Computed values

Interstitial W in ScAl7N8 [Cm] (an ordered alloy) was studied in r²SCAN (remark: this charge state isn't settled), where its Bader charge of the W atom in charge state +2 equals 0.86 e.
Within r²SCAN, interstitial tungsten in zinc-blende aluminum arsenide is found to have a Bader charge of the W atom in charge state +3 of 0.38 e, a Bader charge of the W atom in charge state +2 of 0.04 e, a Bader charge of the W atom in charge state +1 of -0.31 e and a Bader charge of the W atom in charge state 0 of -0.66 e.